Relaxed structures from a DFT study of C on O's site in a stack of amorphous HfO2 between Ru(0001) electrodes

They can include metastable forms and reference structures, such as a clean host or a free molecule. Learned potentials proposed many of the starting structures, and made any amorphous part.

A periodic cell (CHf43O85Ru75, net moment 0.8 μB), relaxed in HSE06:
204
Lattice="9.7515 0 0 0.3751 9.7442 0 0.8912 0.2495 27.3937" pbc="T T T"
Ru 5.749 4.203 0.039
Ru 9.053 7.415 0.046
Ru 1.929 8.171 0.029
Ru 9.454 0.365 0.068
Ru 2.306 0.986 0.066
Ru 7.54 2.327 0.061
Ru 0.374 2.871 0.144
Ru 8.287 4.829 0.098
Ru 3.815 0.523 2.045
Ru 6.434 1.184 2.03
Ru 4.554 3.134 2.028
Ru 2.681 5.104 1.98
Ru 5.297 5.763 2.001
Ru 7.924 6.377 2.05
Ru 0.812 7.019 2.018
Ru 3.442 7.677 2.014
Ru 6.073 8.334 2.019
Ru 9.051 1.817 2.134
Ru 1.928 2.471 2.147
Ru 9.82 4.446 2.117
Ru 8.671 8.972 2.062
Ru 1.57 9.629 2.064
Ru 7.192 3.757 2.177
Ru 5.653 4.269 4.141
Ru 9.428 0.3 4.205
Ru 2.327 0.948 4.197
Ru 4.946 1.613 4.169
Ru 7.566 2.22 4.198
Ru 0.426 2.913 4.192
Ru 3.062 3.624 4.152
Ru 8.328 4.886 4.173
Ru 1.213 5.542 4.179
Ru 3.812 6.167 4.159
Ru 6.424 6.828 4.174
Ru 9.09 7.475 4.188
Ru 1.932 8.117 4.191
Ru 4.571 8.772 4.162
Ru 7.176 9.42 4.175
Ru 4.555 3.154 6.238
Ru 7.15 3.781 6.229
Ru 7.949 6.364 6.245
Ru 3.804 0.512 6.316
Ru 6.44 1.2 6.318
Ru 9.061 1.83 6.33
Ru 1.943 2.498 6.267
Ru 9.809 4.44 6.287
Ru 2.681 5.1 6.298
Ru 5.297 5.75 6.303
Ru 0.821 7.048 6.34
Ru 3.426 7.693 6.301
Ru 6.027 8.358 6.302
Ru 1.548 9.634 6.326
Ru 8.661 8.988 6.351
Ru 8.262 4.866 8.216
Ru 4.959 1.735 8.306
Ru 7.547 2.345 8.339
Ru 0.524 2.89 8.309
Ru 3.113 3.6 8.251
Ru 5.676 4.221 8.294
Ru 9.429 0.284 8.416
Ru 2.3 1.02 8.383
Ru 1.166 5.506 8.432
Ru 3.741 6.159 8.434
Ru 6.524 6.887 8.354
Ru 9.018 7.416 8.355
Ru 1.944 8.141 8.355
Ru 4.505 8.775 8.389
Ru 7.066 9.511 8.383
O 1.578 2.183 10.085
O 7.762 7.075 10.136
O 6.399 0.348 10.486
O 8.568 3.302 10.53
O 9.307 0.17 10.692
O 1.185 5.233 10.661
Hf 5.579 6.251 10.682
Hf 8.816 5.334 10.816
O 3.605 5.932 10.75
Hf 1.983 7.21 10.911
Hf 4.427 0.109 11.048
Hf 2.773 3.732 11.083
Hf 8.138 8.81 11.19
Hf 9.739 2.009 11.332
O 3.991 2.018 11.551
O 6.866 5.095 11.601
O 5.869 7.986 11.671
O 9.716 7.26 11.81
O 2.948 8.912 11.758
O 1.318 3.113 12.388
O 3.686 4.166 12.844
O 9.007 4.861 12.936
O 4.67 0.136 13.199
O 2.235 6.868 13.179
O 7.846 9.245 13.205
O 9.317 1.593 13.412
Hf 4.47 2.291 13.637
O 6.334 2.89 13.554
Hf 7.048 4.719 13.65
O 5.444 6.042 13.591
Hf 9.986 6.431 13.722
Hf 6.11 8.042 13.717
Hf 2.797 9.056 13.784
O 2.439 1.316 13.999
O 7.83 6.838 14.179
Hf 3.553 5.648 14.348
Hf 1.026 2.701 14.398
O 1.555 4.81 14.484
O 10.545 8.606 14.492
O 4.214 7.908 14.633
Hf 8.56 0.338 14.791
O 4.249 3.923 15.227
O 9.331 3.717 15.542
O 4.566 1.354 15.633
O 7.026 4.879 15.713
O 6.433 8.403 15.743
O 9.688 6.447 15.796
O 10.091 1.23 15.999
O 7.461 1.366 16.151
O 2.783 9.139 16.188
O 2.662 6.272 16.347
O 2.1 3.04 16.428
Hf 7.629 6.712 16.355
Hf 1.053 4.873 16.536
Hf 4.742 9.277 16.464
Hf 1.121 8.132 16.618
O 8.865 8.703 16.55
Hf 4.198 2.906 16.934
Hf 7.996 3.309 17.002
O 6.086 3.268 17.769
Hf 7.478 0.163 17.905
Hf 1.069 1.753 17.869
O 4.724 7.666 17.897
O 5.486 0.474 18.027
O 8.056 5.231 17.97
O 10.056 3.719 18.078
O 4.027 4.589 18.136
O 0.959 6.459 18.056
C 5.926 7.043 18.067
O 7.047 7.837 18.239
O 1.06 9.441 18.22
O 3.129 1.55 18.27
O 8.455 1.861 18.483
Hf 2.997 6.248 18.643
Hf 5.953 4.937 19.017
Hf 9.502 5.413 19.616
Hf 4.484 0.866 19.828
O 2.57 7.722 19.919
O 1.826 5.032 19.989
O 8.526 9.599 19.965
O 4.357 5.959 20.223
O 7.411 6.032 20.237
Hf 1.005 8.955 20.246
O 10.42 1.413 20.361
O 9.525 7.356 20.362
O 5.633 8.733 20.402
O 8.775 3.843 20.579
O 5.976 3.919 20.677
O 6.217 1.394 20.799
Hf 8.347 1.928 20.857
O 3.696 2.541 20.918
Hf 7.484 7.974 20.857
O 3.371 9.762 20.869
Hf 4.109 7.762 21.406
Hf 3.118 4.552 21.488
Hf 2.044 1.414 22.127
Hf 7.155 5.008 22.052
O 6.018 6.884 22.19
O 1.301 9.228 22.233
Hf 5.383 2.479 22.354
O 2.869 6.316 22.439
O 7.383 3.012 22.555
O 8.912 5.79 22.578
O 1.919 3.43 22.66
O 8.947 1.267 22.751
O 7.803 8.595 22.764
O 4.78 4.313 22.884
O 3.982 1.216 23.061
O 4.158 8.327 23.377
Hf 9.5 9.129 23.634
O 6.958 5.341 24.133
O 1.727 1.289 24.172
O 10.401 7.441 24.218
Hf 6.19 7.466 24.201
Hf 2.674 6.934 24.37
Hf 8.03 2.246 24.469
O 6.006 2.405 24.473
O 9.395 3.697 24.453
Hf 9.163 5.808 24.552
Hf 3.584 0.279 24.831
Hf 1.635 3.239 24.876
Hf 5.369 4.333 25.041
O 1.624 5.336 25.072
O 4.619 6.324 25.076
O 8.471 0.414 25.21
O 7.933 7.377 25.243
O 3.578 3.538 25.288
O 5.708 9.112 25.286
O 2.67 8.628 25.416
Ru 1.99 5.694 27.329
Ru 4.694 6.392 27.309
Ru 7.416 7.062 27.328
Ru 5.848 1.917 27.38
Ru 3.856 3.759 27.39
Ru 5.491 9.041 27.364
Ru 8.152 9.734 27.351

A periodic cell (CHf43O85Ru75, net moment 1.6 μB), relaxed in HSE06:
204
Lattice="9.7515 0 0 0.3751 9.7442 0 0.8912 0.2495 27.3937" pbc="T T T"
Ru 2.991 3.48 0.009
Ru 1.932 8.125 0.04
Ru 9.477 0.327 0.082
Ru 2.325 0.953 0.076
Ru 7.569 2.289 0.07
Ru 0.403 2.826 0.147
Ru 5.785 4.163 0.051
Ru 8.308 4.798 0.084
Ru 9.075 7.368 0.065
Ru 3.843 0.478 2.047
Ru 6.455 1.139 2.037
Ru 4.578 3.089 2.036
Ru 2.71 5.062 1.991
Ru 5.326 5.722 2.006
Ru 0.833 6.976 2.046
Ru 3.466 7.636 2.019
Ru 6.093 8.288 2.015
Ru 9.075 1.775 2.139
Ru 9.84 4.398 2.12
Ru 7.945 6.327 2.052
Ru 8.694 8.923 2.07
Ru 1.599 9.586 2.073
Ru 1.955 2.432 2.155
Ru 7.227 3.709 2.182
Ru 5.689 4.22 4.145
Ru 9.453 0.251 4.21
Ru 2.356 0.898 4.199
Ru 4.97 1.556 4.172
Ru 7.587 2.178 4.205
Ru 0.456 2.866 4.202
Ru 3.087 3.576 4.165
Ru 8.356 4.835 4.198
Ru 1.245 5.492 4.181
Ru 3.847 6.111 4.17
Ru 6.454 6.774 4.175
Ru 9.105 7.412 4.199
Ru 1.952 8.067 4.198
Ru 4.601 8.722 4.174
Ru 7.197 9.364 4.179
Ru 4.588 3.092 6.239
Ru 3.826 0.45 6.323
Ru 6.459 1.122 6.314
Ru 9.092 1.766 6.326
Ru 1.976 2.437 6.279
Ru 7.178 3.724 6.269
Ru 9.84 4.387 6.313
Ru 2.709 5.047 6.301
Ru 5.338 5.689 6.319
Ru 7.973 6.299 6.3
Ru 0.834 6.985 6.346
Ru 3.46 7.636 6.291
Ru 6.053 8.281 6.316
Ru 1.571 9.58 6.327
Ru 8.691 8.926 6.353
Ru 3.141 3.539 8.248
Ru 4.978 1.657 8.304
Ru 7.506 2.242 8.306
Ru 0.578 2.848 8.314
Ru 5.682 4.145 8.303
Ru 8.347 4.68 8.327
Ru 1.975 8.092 8.333
Ru 9.449 0.213 8.429
Ru 2.31 0.959 8.404
Ru 1.218 5.453 8.424
Ru 6.545 6.798 8.373
Ru 9.042 7.373 8.363
Ru 4.532 8.706 8.399
Ru 7.103 9.429 8.37
Ru 3.81 6.091 8.453
O 1.53 2.095 10.143
O 7.707 7.096 10.187
O 8.712 3.52 10.257
O 6.455 0.31 10.426
O 1.241 5.259 10.609
O 3.666 5.867 10.702
O 9.211 0.234 10.754
Hf 8.895 5.503 10.892
Hf 5.615 6.306 10.896
Hf 2.113 7.263 10.855
Hf 4.459 0.155 11.017
Hf 2.718 3.679 11.044
Hf 9.614 2.095 11.309
Hf 8.117 8.774 11.393
O 6.936 4.958 11.505
O 4.044 2.061 11.596
O 9.919 7.355 11.639
O 5.838 8.155 11.694
O 3.01 8.968 11.696
O 1.212 3.182 12.342
O 3.528 4.153 12.874
O 9.079 4.944 12.94
O 5.286 6.072 13.035
O 7.922 7.134 13.067
O 2.248 7.024 13.181
O 7.675 9.582 13.218
O 4.501 0.16 13.331
O 9.157 1.795 13.43
Hf 7.073 4.908 13.551
Hf 4.403 2.356 13.7
O 6.238 3.137 13.695
Hf 9.991 6.669 13.672
Hf 6.162 8.005 13.759
Hf 2.907 9.191 13.764
O 2.325 1.494 13.966
Hf 3.552 5.692 14.188
Hf 0.886 2.87 14.378
O 10.441 8.776 14.427
O 1.456 5.031 14.559
O 4.277 7.793 14.701
Hf 8.337 0.514 14.827
O 6.652 6.227 15.095
O 4.208 4.144 15.278
O 8.945 3.959 15.512
O 6.655 8.881 15.561
O 4.454 1.491 15.682
O 9.416 6.704 15.71
O 9.987 1.41 15.986
O 2.801 9.328 15.953
O 7.336 1.554 16.239
O 1.924 3.273 16.418
Hf 4.799 9.274 16.412
Hf 1.112 8.41 16.502
Hf 10.438 5.09 16.559
O 2.216 6.639 16.627
O 8.851 8.953 16.609
Hf 7.471 7.146 16.69
Hf 4.021 3.052 16.94
Hf 7.897 3.312 17.158
O 7.494 5.312 17.613
C 5.326 7.226 17.646
Hf 0.981 1.907 17.829
O 5.899 3.333 17.831
O 4.228 7.817 17.926
Hf 7.399 0.266 18.008
O 5.364 0.457 18.034
O 9.807 3.751 17.978
O 3.831 4.759 18.109
O 1.148 9.561 18.236
O 3.015 1.769 18.312
O 10.292 6.28 18.356
O 7.398 8.079 18.538
O 8.438 1.895 18.567
Hf 2.63 6.291 18.735
Hf 5.773 5.141 18.895
Hf 4.369 0.954 19.794
O 4.237 6.177 20.127
O 2.3 7.703 20.088
O 8.53 9.751 20.093
O 1.79 4.963 20.193
O 7.299 6.104 20.165
Hf 9.571 5.547 20.251
Hf 10.665 9.143 20.32
O 8.416 3.914 20.395
O 5.485 8.856 20.428
O 10.349 1.593 20.512
O 6.142 1.523 20.735
O 5.546 4.151 20.666
O 9.434 7.54 20.673
Hf 7.358 8.057 20.735
O 3.205 9.829 20.777
Hf 8.283 1.99 20.896
O 3.654 2.51 21.011
Hf 3.406 4.589 21.434
Hf 3.965 7.857 21.396
Hf 6.957 5.03 21.958
O 5.909 6.91 22.143
Hf 2.042 1.509 22.159
O 8.934 5.585 22.344
O 1.263 9.359 22.309
Hf 5.366 2.407 22.427
O 7.326 3.07 22.518
O 2.968 6.274 22.459
O 2.069 3.508 22.729
O 8.76 1.219 22.812
O 7.655 8.59 22.776
O 4.871 4.281 22.976
O 3.993 1.139 23.09
O 4.07 8.346 23.398
Hf 9.396 9.065 23.632
O 7.008 5.411 24.048
O 10.394 7.331 23.956
Hf 6.225 7.526 24.137
O 1.75 1.353 24.207
O 9.426 3.688 24.405
Hf 9.158 5.778 24.429
Hf 2.683 6.906 24.361
Hf 8.058 2.226 24.499
O 6.048 2.396 24.511
Hf 3.872 9.962 24.848
Hf 1.7 3.297 24.857
Hf 5.438 4.374 25.065
O 1.6 5.37 25.127
O 4.649 6.332 25.069
O 8.014 7.407 25.148
O 8.506 0.378 25.249
O 3.639 3.601 25.318
O 5.674 9.103 25.283
O 2.532 8.593 25.422
Ru 2.012 5.667 27.349
Ru 4.716 6.367 27.309
Ru 7.446 7.027 27.306
Ru 5.867 1.879 27.383
Ru 5.506 9.004 27.358
Ru 8.18 9.693 27.354

A periodic cell (Hf43O86Ru75, net moment 0.4 μB), relaxed in HSE06:
204
Lattice="9.7515 0 0 0.3751 9.7442 0 0.8912 0.2495 27.3937" pbc="T T T"
Ru 2.98 3.481 0.008
Ru 5.761 4.166 0.044
Ru 1.944 8.139 0.036
Ru 9.466 0.343 0.077
Ru 2.316 0.954 0.077
Ru 7.557 2.287 0.07
Ru 8.304 4.799 0.102
Ru 9.073 7.387 0.052
Ru 0.397 2.837 0.153
Ru 3.83 0.486 2.049
Ru 6.449 1.152 2.035
Ru 4.568 3.102 2.035
Ru 2.7 5.07 1.99
Ru 5.318 5.725 2.011
Ru 0.829 6.987 2.034
Ru 3.454 7.643 2.022
Ru 6.083 8.297 2.021
Ru 9.066 1.784 2.143
Ru 9.837 4.409 2.129
Ru 7.941 6.342 2.053
Ru 8.687 8.933 2.062
Ru 1.586 9.591 2.073
Ru 1.945 2.437 2.156
Ru 7.211 3.721 2.177
Ru 5.677 4.226 4.146
Ru 9.44 0.259 4.208
Ru 2.349 0.908 4.2
Ru 4.958 1.564 4.174
Ru 7.571 2.193 4.202
Ru 0.446 2.879 4.202
Ru 3.077 3.585 4.164
Ru 8.34 4.845 4.189
Ru 1.239 5.51 4.18
Ru 3.836 6.12 4.171
Ru 6.445 6.783 4.176
Ru 9.1 7.429 4.195
Ru 1.942 8.077 4.206
Ru 4.582 8.735 4.17
Ru 7.19 9.377 4.175
Ru 3.811 0.46 6.327
Ru 6.446 1.144 6.305
Ru 9.081 1.782 6.318
Ru 1.968 2.443 6.266
Ru 4.573 3.112 6.255
Ru 7.163 3.746 6.267
Ru 9.825 4.407 6.308
Ru 2.694 5.053 6.309
Ru 5.327 5.701 6.319
Ru 7.97 6.31 6.282
Ru 3.446 7.652 6.308
Ru 6.04 8.293 6.31
Ru 8.68 8.936 6.35
Ru 1.56 9.588 6.328
Ru 0.828 7.002 6.351
Ru 4.98 1.672 8.307
Ru 7.496 2.264 8.292
Ru 0.567 2.867 8.292
Ru 3.121 3.55 8.255
Ru 5.665 4.161 8.31
Ru 8.327 4.682 8.334
Ru 9.437 0.24 8.415
Ru 2.301 0.962 8.396
Ru 1.204 5.47 8.429
Ru 3.771 6.116 8.436
Ru 6.534 6.821 8.382
Ru 9.032 7.414 8.377
Ru 1.96 8.108 8.364
Ru 4.522 8.709 8.398
Ru 7.071 9.446 8.36
O 1.566 2.181 10.091
O 7.768 7.156 10.139
O 8.638 3.537 10.298
O 6.371 0.39 10.442
O 1.187 5.289 10.645
O 9.248 0.293 10.689
O 3.616 5.922 10.769
Hf 5.572 6.316 10.755
Hf 8.831 5.506 10.891
Hf 2.012 7.236 10.938
Hf 4.408 0.142 11.095
Hf 2.783 3.758 11.098
Hf 8.113 8.894 11.224
Hf 9.681 2.152 11.266
O 3.997 2.062 11.551
O 6.882 5.145 11.599
O 5.9 8.05 11.708
O 9.723 7.344 11.815
O 2.965 8.939 11.779
O 1.282 3.183 12.344
O 3.654 4.178 12.872
O 9.002 4.95 12.926
O 4.686 0.194 13.201
O 2.231 6.894 13.176
O 7.813 9.335 13.21
O 9.294 1.694 13.341
O 6.334 2.975 13.566
O 5.411 6.088 13.556
Hf 4.483 2.329 13.664
Hf 7.044 4.819 13.712
Hf 9.966 6.526 13.765
Hf 6.105 8.087 13.783
Hf 2.779 9.099 13.822
O 2.424 1.368 13.979
O 7.804 6.915 14.155
Hf 1.01 2.755 14.364
Hf 3.531 5.678 14.378
O 0.798 8.643 14.449
O 1.515 4.857 14.467
O 4.194 7.946 14.649
Hf 8.525 0.459 14.767
O 4.246 3.94 15.238
O 9.298 3.738 15.521
O 4.533 1.345 15.64
O 7.038 4.969 15.743
O 9.631 6.498 15.82
O 6.378 8.441 15.827
O 10.082 1.276 15.961
O 7.437 1.449 16.126
O 2.732 9.138 16.22
O 2.665 6.194 16.336
O 2.064 3.063 16.42
O 8.841 8.806 16.353
Hf 1.005 4.908 16.518
Hf 7.562 6.851 16.567
Hf 1.043 8.187 16.618
Hf 4.709 9.312 16.567
Hf 4.138 2.918 16.939
Hf 7.932 3.35 16.974
O 5.566 6.493 17.511
Hf 1.015 1.801 17.849
O 6.024 3.29 17.773
O 4.587 7.504 17.8
Hf 7.964 9.885 17.922
O 7.952 5.219 18.018
O 0.939 6.497 18.039
O 5.552 0.408 18.064
O 10.052 3.787 18.078
O 3.126 1.438 18.211
O 10.627 9.493 18.2
O 3.874 4.435 18.29
O 7.7 7.933 18.389
O 8.498 1.92 18.474
Hf 2.972 6.227 18.6
Hf 5.899 4.941 19.024
Hf 9.479 5.453 19.613
Hf 4.503 0.865 19.816
O 2.584 7.767 19.832
O 1.772 5.077 20.037
O 8.615 9.695 20.08
O 4.36 5.988 20.181
O 7.374 6.044 20.223
O 5.617 8.724 20.33
Hf 1.008 8.975 20.252
O 0.712 1.457 20.377
O 9.567 7.361 20.44
O 8.763 3.889 20.59
O 5.947 3.926 20.674
Hf 7.502 8.01 20.696
O 6.217 1.406 20.797
Hf 8.372 1.957 20.872
O 3.681 2.54 20.919
O 3.391 9.766 20.884
Hf 4.115 7.767 21.369
Hf 3.106 4.557 21.452
Hf 7.156 5.032 22.037
Hf 2.061 1.419 22.121
O 5.99 6.881 22.159
O 1.302 9.243 22.238
Hf 5.382 2.489 22.347
O 2.878 6.33 22.41
O 7.381 3.03 22.555
O 8.926 5.757 22.598
O 1.933 3.445 22.675
O 7.776 8.573 22.72
O 8.954 1.285 22.772
O 4.765 4.315 22.894
O 4.002 1.217 23.065
O 4.163 8.336 23.367
Hf 9.459 9.111 23.594
O 6.947 5.363 24.121
Hf 6.199 7.478 24.147
O 1.755 1.299 24.181
O 10.397 7.448 24.226
Hf 2.675 6.939 24.339
Hf 8.031 2.236 24.458
O 6.013 2.414 24.477
O 9.394 3.695 24.503
Hf 9.157 5.811 24.548
Hf 3.596 0.263 24.814
Hf 1.65 3.247 24.851
Hf 5.362 4.346 25.023
O 1.646 5.343 25.081
O 4.616 6.33 25.077
O 8.448 0.393 25.192
O 7.923 7.369 25.245
O 3.589 3.516 25.313
O 5.713 9.097 25.293
O 2.689 8.609 25.428
Ru 2.008 5.664 27.334
Ru 4.71 6.362 27.315
Ru 7.431 7.031 27.328
Ru 5.87 1.883 27.387
Ru 5.505 9.01 27.366
Ru 8.162 9.696 27.35
